First-principles data

With MACE-MPA-0 (machine-learned potential), we obtain for tetragonal NiYSiN (P4/nmm) (remark: without LO-TO splitting) an ω$_{max}$(Γ) of 669 cm⁻¹.
With SevenNet-l3i5 (machine-learned potential), we obtain for tetragonal AlZn$_3$Zr$_4$ (P4/mmm) (remark: without LO-TO splitting) an ω$_{max}$(Γ) of 312 cm⁻¹.